NaLi4CuAs2 (P63mc); r2SCAN meta-GGA; net magnetic moment μ: 0.00 μB/atom
Mg10(CN2)9Br2 (P-3m1); r2SCAN+rVV10; net magnetic moment μ: 0.00 μB/atom
BeGa2GeN4 (Pmn21); a fit to the RPA's screening (on r2SCAN's bands); inverse screening radius: 1.43 Å⁻¹
Ba2YO3F (P4/nmm); HSE06 hybrid DFT; calculated minimum direct band gap: 4.94 eV; calculated energy gap including spin-orbit interaction: 4.90 eV
CsAgTe (R-3), (02-21) surface; r2SCAN+rVV10 (remark: perhaps lowered by a distortion); surface energy: 0.28 J m⁻²
MgSnGeO4 (Pnma), no spin; r2SCAN+rVV10; enthalpy of formation: -2.04 eV atom⁻¹
Li2CdGeSeS3 (Pmn21); HSE06+D3; volume per atom: 20.9 Å^3/atom
ZnGa4As4Te (I-4); HSE06 hybrid DFT; calculated electronic band gap: 1.36 eV
κ-Ga2O3, interstitial H (H(i)); the study of a defect in HSE06 (with r2SCAN's lattice and size correction); formation energy of interstitial H⁺ at the valence band maximum (HSE06, relative to H2 gas): -2.71 eV
layered perovskite Sr2MoO4 (101) surface (I4/mmm); r2SCAN meta-GGA; surface energy: 1.22 J m⁻²
chalcopyrite CdGeP2; r2SCAN meta-GGA; incompressibility: 74 GPa
Y2CoRu (Fm-3m); r2SCAN meta-GGA; modulus of elasticity in shear: 47 GPa; E-modulus: 121 GPa
PtAlSi (F-43m); RPA on RPBE's orbitals, for r2SCAN's lowest face; E_surf (RPA): 1.45 J m⁻²
InRh12Sb10Se13 (10-12) surface (P3); r2SCAN+rVV10; surface energy: 1.38 J m⁻²
In2Ge2O7 (Fd-3m), O vacancy (V(O)); a hydrogen-like model (on r2SCAN's band mass) (remark: a hydrogen-like estimate); donor level below the CBM (HSE06): 0.01 eV; HSE06 depth of the defect's deepest level from the nearer band edge: 0.03 eV
ScZr2Ni2 (12-32) surface (R-3), spin-unpolarized; r2SCAN meta-GGA (remark: perhaps lowered by a distortion); surface energy: 1.75 J m⁻²